Calculated properties

compound & case & functional & remark & result \\
\hline
SiCl2N(CH3)2(ads) → SiClN(CH3)2(ads) + Cl(ads) on tetragonal MoSi2(110) (Mo/Si termination) & - & harmonic transition-state theory on optB88-vdW//rev-vdW-DF2 & the same calculation in rev-vdW-DF2 missed its lab check on barriers; no saddle was found on the path & log10 of the forward rate coefficient in s⁻¹ at 200 °C 13.0; log10 of the forward rate coefficient in s⁻¹ at 300 °C 13.1; log10 of the forward rate coefficient in s⁻¹ at 400 °C 13.1; log10 of the backward rate constant in site⁻¹ s⁻¹ at 300 °C and unit coverages 10.3 \\
elementary step CH3CH(CH3)OH* → CH3CH(CH3)O* + H* on Cl-covered Ru(0001) with 5.9 preadsorbed Cl atoms per nm² & 1.02 nm² cell & harmonic transition-state theory on r²SCAN+rVV10//rev-vdW-DF2 & the same calculation in rev-vdW-DF2 missed its lab check on clean surfaces' barriers; may be too fast, as any rise to the separated fragments isn't counted & log10 of the forward rate coefficient in s⁻¹ at 200 °C 3.0; log10 of the forward rate coefficient in s⁻¹ at 300 °C 4.7; log10 of the forward rate coefficient in s⁻¹ at 400 °C 5.9 \\
Rh(CH2CHCH2)3* dissociation to Rh(CH2CHCH2)2(CH2CHCH)* + H* at the (100) surface of rhodium & - & harmonic transition-state theory on RPBE//rev-vdW-DF2 & a bond is so stretched that an adsorbate may be little more than its pieces; it probably has a faster way to split & log10 of the forward rate coefficient in s⁻¹ at 200 °C 11.2; log10 of the forward rate coefficient in s⁻¹ at 300 °C 11.6; log10 of the forward rate coefficient in s⁻¹ at 400 °C 11.8; log10 of the backward rate constant in site⁻¹ s⁻¹ at 300 °C and unit coverages 7.5 \\
CHC* dissociation to C2* + H* at the (100) surface of iridium & - & harmonic transition-state theory on rev-vdW-DF2 & this method missed its lab check on barriers & log10 of the forward rate coefficient in s⁻¹ at 200 °C 0.0; log10 of the forward rate coefficient in s⁻¹ at 300 °C 2.3; log10 of the forward rate coefficient in s⁻¹ at 400 °C 3.9; log10 of the backward rate constant in site⁻¹ s⁻¹ at 300 °C and unit coverages 7.7 \\